DFT results

Ag (metallic silver); r2SCAN; bulk modulus: 103 GPa; vs expt.: bulk modulus 104 GPa (fcc, 293 K, adiabatic)
Li2S2O7 [Pnma]; r2SCAN; bulk modulus: 39 GPa
PbSnS2 [Pmc21]; r2SCAN+rVV10; bulk modulus: 37 GPa
In2Mg2Te5 [P-3m1]; r2SCAN+rVV10; bulk modulus: 30 GPa
NiFe5B2 [I4/mcm]; r2SCAN; bulk modulus: 191 GPa
B2 AlIr; r2SCAN; bulk modulus: 252 GPa
SbPO2F6 [P-1]; r2SCAN+rVV10; bulk modulus: 16 GPa
Mn3W3C [Fd-3m]; r2SCAN; bulk modulus: 206 GPa
Bi2O2(SO3) [P1]; r2SCAN+rVV10; bulk modulus: 56 GPa
Ca2NBr (calcium nitride bromide) [R-3m]; r2SCAN+rVV10; bulk modulus: 64 GPa
CdSb2O5 [Pbca]; r2SCAN; bulk modulus: 100 GPa
BaSeF [Cmce]; r2SCAN+rVV10; bulk modulus: 50 GPa
TaMgLaCaO6 [Pc]; r2SCAN; bulk modulus: 154 GPa
Ba2Rb2O3 [C2/m]; r2SCAN; bulk modulus: 32 GPa
KSbB2O6 [Cc]; r2SCAN; bulk modulus: 62 GPa
ordered Hf0.75Ti0.25N [Cmmm]; r2SCAN; bulk modulus: 276 GPa